Calculated properties

Crystal & Symmetry & System & Method & Remark & Result \\
\hline
monoclinic ordered Sc$_{0.125}$Al$_{0.875}$N & Cm & molybdenum substituting for aluminum, ordered compound, not a random alloy, Wyckoff site 2a, 4 × N at d$_{avg}$ = 1.91 Å & DFT-r2SCAN & the spin is unsure & unpaired electrons (charge +3) 0.0; unpaired electrons (charge +2) 1; unpaired electrons (charge +1) 2; unpaired electrons (charge 0) 3; unpaired electrons (charge -1) 4; unpaired electrons (charge -2) 3 \\
Al(C2H5)(acac) adsorbed on Al/Rh-terminated RhAl(110) & - & acac: acetylacetonate & rev-vdW-DF2 & this method missed its lab check & formation energy (against Al(s), CH4(g), H2O(g) and H2(g)) 2.91 eV \\